When a pyrochlore calcium pyrotantalate(110) slab is calculated with r2SCAN+rVV10 (remark: may be polar), the surface energy is 1.88 J m⁻².
When the (53-2) surface of Li2Mg2Hg3Al2S9 (Cm) is calculated with r2SCAN+rVV10, the surface energy is 0.63 J m⁻².
We ran r2SCAN meta-GGA on the (01-1) surface of Ag8CuMg15Ga7SnS32 (P1) and found that its surface energy is 0.59 J m⁻².
When the (100) surface of LiFeIr2 (Fm-3m) is calculated with r2SCAN meta-GGA, the surface energy is 2.37 J m⁻².
When an orthorhombic Sr2TaN3(311) slab (Cmcm, #63) is calculated with r2SCAN meta-GGA, the surface energy is 1.11 J m⁻².
We ran r2SCAN meta-GGA on an orthorhombic Rh2GeAs(001) slab (Pmn2_1, #31) and found that its surface energy is 1.61 J m⁻².
We ran r2SCAN meta-GGA on a half-Heusler titanium cobalt antimonide(331) slab (no spin) (remark: may be polar) and found that its surface energy is 2.08 J m⁻².
When a tetragonal Hg2GeTe4(100) slab (I-4, #82) is calculated with r2SCAN+rVV10, the surface energy is 0.39 J m⁻².